Computed values

When TiMoN in F222, #22 is calculated with PBEsol, the density is 7.468 g/cm3 and the ⟨dNN⟩ is 2.059 Å.

When FeNi2 in I4/mmm is calculated with MACE-MPA-0 (machine-learned potential), the cell volume per atom is 11 Å³/atom.

When TiTa2C3 in P-3m1, #164 is calculated with LAK (remark: doubtful: it includes the strain energy of another functional's geometry), the E_form is -0.8 eV/atom.

We ran PET-OMat-S (machine-learned potential) on ordered Mg0.25Cd0.5Zn0.25Te in I-4, #82 (+0.5% biaxial strain parallel to (001)) and found that its strain-induced change in total energy is 0.201 meV atom⁻¹ and its mean in-plane normal stress in the tension-positive convention is 0.194 GPa.

When ordered SrHf0.5Ti0.5O3 in Pmm2, #25 (ε_[010] = +2%, uniaxial) is calculated with SevenNet-l3i5+D3(BJ) (machine-learned potential), the strain-induced change in total energy is 4.166 meV atom⁻¹ and the σ (uniaxial, tension positive) is 5.046 GPa.

When Sc2Cl3Br3 in R3 is calculated with LDA, the mh* (harmonic average over directions) is 1.004 m_0.

When an ultrathin sheet of VS2 (uniaxially strained in-plane by +0.75%, normal to a shortest lattice vector) is calculated with revPBE, the WF is 5.5 eV.

When ordered Cd0.5Zn0.5S in R3m, #160 (ε_biax = -3% in the (0001) plane, all other strains zero) is calculated with optB88-vdW, the calculated minimum direct band gap is 1.413 eV.

When MoReS3Te in P3m1, #156 (pressurized to 2 GPa) is calculated with PBE+D3(BJ), the length of lattice vector a is 3.255 Å, the lattice parameter c is 11.98 Å, the density is 7.644 g/cm3, the ⟨dNN⟩ is 2.444 Å, the shortest Mo–X distance (X in the first shell) is 2.398 Å and the longest Mo bond length in the first coordination shell is 2.702 Å.

We ran r²SCAN+rVV10 on ordered Ru2Ge0.5Si0.5 in P-6m2, #187 and found that its near-Fermi-level density of states (DOS, window half-width ≈ 0.2 eV) is 0.869 states/eV per atom, its spin polarisation of the electronic states near the Fermi level is -47.66 % and its maximum site-projected spin moment is 1.060 μ_B.

We ran PET-OMAD-S (machine-learned potential) on CuPt-ordered In0.5Ga0.5Sb and found that its cell volume per atom is 32 Å³/atom.

We ran PBEsol on PbAl2HfO6 in P4/mmm, #123 and found that its lowest Γ-point phonon frequency excluding acoustic modes (imaginary reported as negative) is -221.3 cm-1.

We ran PBE on IrCo2 in C2/c, #15 (-2.25% biaxial strain parallel to (001)) and found that its longest Co bond length in the first coordination shell is 2.578 Å and its relative change in the (001) interplanar spacing is 1.281 %.

When Zr3GeO8 in I-42m, #121 is calculated with PBE (remark: doubtful), the effective mass of electrons is 1.13 m_0.

When PdCuNiSn in F-43m, #216 is calculated with PBEsol, the E_form is -0.2 eV/atom.

We ran PBE+D3 on Ba3Mg2HgB3O9F3 in R3, #146 (remark: doubtful: the cell isn't fully relaxed) and found that its cell volume per atom is 15 Å³/atom.